Co-Ga compound Co3Ga4 (No. 166), (0001) slab, 12.8 Å film by v2-sregTM -> near-Fermi-level density of states (DOS, window half-width ≈ 0.2 eV) 0.672 states/eV per atom